amorphous SiO2 with 4.1 OH per nm², Si atom (in C3H9O3Si; bonded to 3 O, and to O of the surface) of the adsorbed product of the step O-H* + SiPh(OMe)3 → O-Si(OMe)3* + C6H6, coverage 0.69 per nm² by HSE06 ΔSCF on r2SCAN+rVV10 geometries (remark: not checked against measurements; one small patch, and a learned potential made the glass; the surface is metastable, as it has a lower form; the product may have lower forms) => core-level Si 2p3/2 binding-energy shift (relative to Si bonded to 3 O and C in gaseous SiPh(OMe)3) 1.13 eV